Calculated properties

the reaction Al(acac)(CH3)* → Al(CH3)* + acac* on Rh(211), acac: acetylacetonate by rev-vdW-DF2 (remark: DFT didn't follow the whole path) → TS Al···O distance (bond cleavage) 1.98 Å, imaginary frequency of the transition state (magnitude, rigid slab) 50 cm⁻¹, net Bader charge on the adsorbate in the activated complex 0.53 e, ZPE correction to Ea,fwd -0.03 eV
reaction Al(C2H5)(acac)* → Al(C2H5)* + acac* on Al-terminated θ-CuAl2(001), acac: acetylacetonate by rev-vdW-DF2 (remark: DFT didn't follow the whole path) → TS Al···O distance (bond cleavage) 1.88 Å, imaginary frequency of the transition state (magnitude, rigid slab) 57 cm⁻¹, net Bader charge on the adsorbate in the activated complex -2.20 e, ZPE correction to Ea,fwd -0.02 eV
the reaction Al(CH3CH(CH3)O)I* → AlI* + CH3CH(CH3)O* on Al-terminated Al3Ti(110) by rev-vdW-DF2 (remark: the saddle has no imaginary mode on a rigid slab) → TS Al···O distance (bond cleavage) 3.12 Å, net Bader charge on the adsorbate in the activated complex -1.57 e, ZPE correction to Ea,fwd -0.02 eV
dissociation of adsorbed Al(C2H5)(acac) into adsorbed Al(C2H5) and adsorbed acac on Al/Ir-terminated IrAl(110), acac: acetylacetonate by rev-vdW-DF2 (remark: the saddle has no imaginary mode on a rigid slab; the surface itself rearranges; a much lower path may exist) → TS Al···O distance (bond cleavage) 2.80 Å, net Bader charge on the adsorbate in the activated complex -0.62 e, ZPE correction to Ea,fwd -0.03 eV